{"compound": "amorphous Al2O3 surface with an OH density of 7.2 nm⁻²", "system": "reaction O-H* + MoO2Cl2 → O-MoO2Cl* + HCl at a full inhibitor layer of octylphosphonic acid (bound by OctPO3H2 → OctPO3H2*; 4.5 per nm²), less one molecule per cell,, 1.11 nm² cell, gas at 10 Pa", "method": "transition-state theory on r2SCAN+rVV10", "remark": "not checked against measurements; from a constrained structure, not a true saddle; one patch of a glass that a learned potential made; the reference layer relaxed to a lower form; the slab has a lower form; the top may be a constrained point on the way into the layer; with estimated vibrations", "log10 of the net rate per site in s⁻¹ at 250 °C, ignoring competing reactions": -2.8, "log10 of the net rate per site in s⁻¹ at 400 °C, ignoring competing reactions": -2.3, "log10 of the net rate per site in s⁻¹ at 550 °C, ignoring competing reactions": -1.9}